{"compound": "the aqueous cleavage of the Ge-S bond of GeH2(OH)-SGeH3 (a cluster model of GeS2) by H3PO4", "system": "3 further explicit waters, etchant at 1 mol/L, direct path with no adduct", "method": "LC-ωPBE-D3(BJ)/SMD//B3LYP-D4", "remark": "this method missed its lab check; the change with temperature is unreliable", "lg(k/s⁻¹) per bond from Eyring theory at 80 °C and c(etchant) = 1 mol/L": -1.4, "lg(k/s⁻¹) per bond from Eyring theory at 160 °C and c(etchant) = 1 mol/L": -0.7}
{"compound": "solution-phase oxidation by HO2⁻ of the Si–Si linkage in SiH2F–SiH3 (a cluster mimicking silicon, with water as solvent)", "system": "3 further explicit waters, etchant at 1 mol/L, multistep oxidation", "method": "ωB97M-V/C-PCM//B3LYP-D4", "remark": "this method missed its lab check; the change with temperature is unreliable", "lg(k/s⁻¹) per bond from Eyring theory at 80 °C and c(etchant) = 1 mol/L": 7.9}
{"compound": "the aqueous oxidation of the Si-Si bond of Si(OH)2F-SiH3 (a cluster model of silicon) by HO2⁻", "system": "3 further explicit waters, etchant at 1 mol/L, multistep oxidation", "method": "PBE0-D3(BJ)/SMD//B3LYP-D4", "remark": "this method missed its lab check; the change with temperature is unreliable", "lg(k/s⁻¹) per bond from Eyring theory at 80 °C and c(etchant) = 1 mol/L": 8.0}
{"compound": "Si(OH)F2–CH3 + HF (aqueous Si–C cleavage, low-k organosilicate cluster model)", "system": "3 further explicit waters, etchant at 1 mol/L, associative path", "method": "DLPNO-CCSD(T)/CBS//B3LYP-D4 plus ωB97M-V/SMD solvation", "remark": "this method missed its lab check; the change with temperature is unreliable", "lg(k/s⁻¹) per bond from Eyring theory at 80 °C and c(etchant) = 1 mol/L": -11.7}
{"compound": "the aqueous cleavage of the Si-C bond of Si(OH)F2-CH2SiH3 (a cluster model of SiC or SiCO) by HF2⁻", "system": "3 further explicit waters, etchant at 1 mol/L, associative path", "method": "DLPNO-CCSD(T)/CBS//B3LYP-D4 plus ωB97M-V/SMD solvation", "remark": "this method missed its lab check; the change with temperature is unreliable; B3LYP-D4 and ωB97M-V disagree, so the saddle may be misplaced", "lg(k/s⁻¹) per bond from Eyring theory at 80 °C and c(etchant) = 1 mol/L": -5.5}
{"compound": "aqueous cleavage of the Si-O bond of Si(OH)-O at a corner of the prism Si6O9, on the edge between its two triangles, whose other corners bear H (a cluster model of SiO2) by F⁻", "system": "3 further explicit waters, etchant at 1 mol/L, associative path", "method": "r2SCAN-D4/SMD//B3LYP-D4", "remark": "this method missed its lab check; the change with temperature is unreliable", "lg(k/s⁻¹) per bond from Eyring theory at 80 °C and c(etchant) = 1 mol/L": 3.5}
{"compound": "OH⁻ attack on SiCl3-Cl in water leading to Si–Cl cleavage", "system": "3 further explicit waters, etchant at 1 mol/L, associative path", "method": "DLPNO-CCSD(T)/CBS//B3LYP-D4 plus ωB97M-V/SMD solvation", "remark": "this method missed its lab check; the change with temperature is unreliable", "lg(k/s⁻¹) per bond from Eyring theory at 80 °C and c(etchant) = 1 mol/L": 3.1}
{"compound": "peracetic acid (PAA) oxidation of the Si–Si bond of the Si model cluster Si(SiH3)(OH)2–SiH3 in aqueous solution", "system": "3 further explicit waters, etchant at 1 mol/L, multistep oxidation", "method": "r2SCAN-D4/SMD//B3LYP-D4", "remark": "this method missed its lab check; the change with temperature is unreliable", "lg(k/s⁻¹) per bond from Eyring theory at 80 °C and c(etchant) = 1 mol/L": 2.9}
{"compound": "hydrolysis of the Si–O bond in the SiO2 cluster model SiF3-OSiF3 by H2O in aqueous solution", "system": "3 further explicit waters, in pure water, associative path", "method": "ωB97M-V/C-PCM//B3LYP-D4", "remark": "this method missed its lab check; the change with temperature is unreliable", "log10 of the pseudo-first-order Eyring rate constant per bond in s⁻¹ at 80 °C in pure water": 7.7, "log10 of the pseudo-first-order Eyring rate constant per bond in s⁻¹ at 160 °C in pure water": 7.0}
{"compound": "the aqueous cleavage of the Si-O bond of Si(OH)F2-OSiH3 (a cluster model of SiO2) by H3PO4 with H3O⁺", "system": "3 further explicit waters, etchant at 1 mol/L, its parts already together, associative path", "method": "PBE0-D3(BJ)/SMD//B3LYP-D4", "remark": "this method missed its lab check; the change with temperature is unreliable", "log10 of the per-bond transition state theory rate in s⁻¹ at 80 °C with 1 M preformed etchant complex": 3.1, "log10 of the per-bond transition state theory rate in s⁻¹ at 160 °C with 1 M preformed etchant complex": 3.1}
{"compound": "the aqueous cleavage of the Si-N bond of Si(OH)2-NH in the ring Si(OH)2NH(SiH2NH)3 (a cluster model of silicon nitride) by OH⁻", "system": "3 further explicit waters, etchant at 1 mol/L, associative path", "method": "ωB97M-V/C-PCM//B3LYP-D4", "remark": "this method missed its lab check; the change with temperature is unreliable; ωB97M-V's Si-N barriers are far below those from measured etch rates", "lg(k/s⁻¹) per bond from Eyring theory at 80 °C and c(etchant) = 1 mol/L": 2.4}
{"compound": "acid hydrolysis of the Si–O bond in the SiO2 cluster model Si(OH)3-OSi(OH)3 by aqueous H3O⁺", "system": "1 further explicit water, etchant at 1 mol/L, associative path", "method": "r2SCAN-D4/SMD//B3LYP-D4", "remark": "this method missed its lab check; the change with temperature is unreliable; with so few waters the separated reactants lie too high, so the etchant seems too reactive", "lg(k/s⁻¹) per bond from Eyring theory at 80 °C and c(etchant) = 1 mol/L": -0.9, "lg(k/s⁻¹) per bond from Eyring theory at 160 °C and c(etchant) = 1 mol/L": 0.2}
{"compound": "F⁻ attack on a Sc(OH)2(H2O)-OSc(OH)2(H2O) cluster representing Sc2O3 with Sc–O bond rupture in aqueous medium", "system": "3 further explicit waters, etchant at 1 mol/L, a path on which the metal first binds the new group", "method": "PBE0-D3(BJ)/SMD//B3LYP-D4", "remark": "this method missed its lab check; the change with temperature is unreliable; the metal has fewer neighbors than in many solids, so may react far more easily than its film; the metal may hold too few waters; ωB97M-V's barriers on metals are below measured ones; forms with a further bridge, which can be much lower, were left out", "lg(k/s⁻¹) per bond from Eyring theory at 80 °C and c(etchant) = 1 mol/L": 6.9}
{"compound": "the aqueous cleavage of the Si-N bond of Si(OH)3-NH2 (a cluster model of silicon nitride) by H3PO4", "system": "3 further explicit waters, etchant at 1 mol/L, associative path", "method": "DLPNO-CCSD(T)/CBS//B3LYP-D4 plus ωB97M-V/SMD solvation", "remark": "this method missed its lab check; the change with temperature is unreliable; ωB97M-V's Si-N barriers are far below those from measured etch rates", "lg(k/s⁻¹) per bond from Eyring theory at 80 °C and c(etchant) = 1 mol/L": 8.6, "lg(k/s⁻¹) per bond from Eyring theory at 160 °C and c(etchant) = 1 mol/L": 8.4}
{"compound": "the aqueous cleavage of the Ge-Si bond of Ge(SiH3)3-SiH3 (a cluster model of SiGe) by water", "system": "3 further explicit waters, in pure water, direct path with no adduct", "method": "PBE0-D3(BJ)/SMD//B3LYP-D4", "remark": "this method missed its lab check; the change with temperature is unreliable; ωB97M-V's barriers for Ge and SiGe are far above those from measured etch rates", "log10 of the pseudo-first-order Eyring rate constant per bond in s⁻¹ at 80 °C in pure water": -19.9, "log10 of the pseudo-first-order Eyring rate constant per bond in s⁻¹ at 160 °C in pure water": -15.1}
{"compound": "silicon–carbon bond scission by the OH⁻ ion in water for SiC or SiCO modeled as the cluster SiF3-CH2SiH3", "system": "3 further explicit waters, etchant at 1 mol/L, associative path", "method": "DLPNO-CCSD(T)/CBS//B3LYP-D4 plus ωB97M-V/SMD solvation", "remark": "this method missed its lab check; the change with temperature is unreliable", "lg(k/s⁻¹) per bond from Eyring theory at 80 °C and c(etchant) = 1 mol/L": -8.9}
{"compound": "the aqueous cleavage of the Ga-O bond of Ga(OH)2(H2O)-OGa(OH)2(H2O) (a cluster model of Ga2O3) by NH3", "system": "3 further explicit waters, etchant at 1 mol/L, a path on which the metal first binds the new group", "method": "LC-ωPBE-D3(BJ)/SMD//B3LYP-D4", "remark": "this method missed its lab check; the change with temperature is unreliable; the metal has fewer neighbors than in many solids, so may react far more easily than its film; the metal may hold too few waters; ωB97M-V's barriers on metals are below measured ones; forms with a further bridge, which can be much lower, were left out", "lg(k/s⁻¹) per bond from Eyring theory at 80 °C and c(etchant) = 1 mol/L": 6.8}
{"compound": "the aqueous cleavage of the Ga-As bond of Ga(OH)2(H2O)-AsH2 (a cluster model of GaAs) by water", "system": "1 further explicit water, in pure water, hydrolysis", "method": "LC-ωPBE-D3(BJ)/SMD//B3LYP-D4", "remark": "this method missed its lab check; the change with temperature is unreliable; the metal has fewer neighbors than in many solids, so may react far more easily than its film; the metal may hold too few waters; ωB97M-V's barriers on metals are below measured ones", "log10 of the pseudo-first-order Eyring rate constant per bond in s⁻¹ at 80 °C in pure water": 1.5, "log10 of the pseudo-first-order Eyring rate constant per bond in s⁻¹ at 160 °C in pure water": 2.2}
{"compound": "aqueous cleavage of the Si-H bond of Si(OSiH3)3-H (a cluster model of silicon's native oxide) by water (helped by HF)", "system": "3 further explicit waters, etchant at 1 mol/L, associative path", "method": "LC-ωPBE-D3(BJ)/SMD//B3LYP-D4", "remark": "this method missed its lab check; the change with temperature is unreliable", "lg(k/s⁻¹) per bond from Eyring theory at 80 °C and c(etchant) = 1 mol/L": -5.7}
{"compound": "the aqueous cleavage of the Si-O bond of Si(OH)F2-OSi(OH)3 (a cluster model of SiO2) by HF with H3O⁺", "system": "3 further explicit waters, etchant at 1 mol/L, its parts already together, associative path", "method": "ωB97M-V/C-PCM//B3LYP-D4", "remark": "this method missed its lab check; the change with temperature is unreliable", "log10 of the per-bond transition state theory rate in s⁻¹ at 80 °C with 1 M preformed etchant complex": 4.3}
{"compound": "the aqueous cleavage of the In-O bond of In(OH)F(H2O)-OIn(OH)2(H2O) (a cluster model of In2O3) by HCl", "system": "3 further explicit waters, etchant at 1 mol/L, its parts already together, a path on which the metal first binds the new group", "method": "PBE0-D3(BJ)/SMD//B3LYP-D4", "remark": "this method missed its lab check; the change with temperature is unreliable; the metal has fewer neighbors than in many solids, so may react far more easily than its film; the metal may hold too few waters; ωB97M-V's barriers on metals are below measured ones; forms with a further bridge, which can be much lower, were left out", "log10 of the per-bond transition state theory rate in s⁻¹ at 80 °C with 1 M preformed etchant complex": 6.9}
{"compound": "aqueous cleavage of the Si-Si bond of SiF-Si under the dimer of a nine-atom cage cut from Si(100) and capped with H (a cluster model of silicon) by HF", "system": "3 further explicit waters, etchant at 1 mol/L, associative path", "method": "LC-ωPBE-D3(BJ)/SMD//B3LYP-D4", "remark": "this method missed its lab check; the change with temperature is unreliable", "lg(k/s⁻¹) per bond from Eyring theory at 80 °C and c(etchant) = 1 mol/L": -3.4}
{"compound": "the aqueous cleavage of the Si-O bond of Si(OH)-O at a corner of the cage Si4O6, whose other corners bear H (a cluster model of SiO2) by HF2⁻", "system": "3 further explicit waters, etchant at 1 mol/L, associative path", "method": "LC-ωPBE-D3(BJ)/SMD//B3LYP-D4", "remark": "this method missed its lab check; the change with temperature is unreliable", "lg(k/s⁻¹) per bond from Eyring theory at 80 °C and c(etchant) = 1 mol/L": 5.6}
{"compound": "Si–Si bond cleavage by water in the Si cluster model SiHF2-SiH3 in the aqueous phase", "system": "3 further explicit waters, in pure water, associative path", "method": "r2SCAN-D4/SMD//B3LYP-D4", "remark": "this method missed its lab check; the change with temperature is unreliable", "log10 of the pseudo-first-order Eyring rate constant per bond in s⁻¹ at 80 °C in pure water": 0.7, "log10 of the pseudo-first-order Eyring rate constant per bond in s⁻¹ at 160 °C in pure water": 1.5}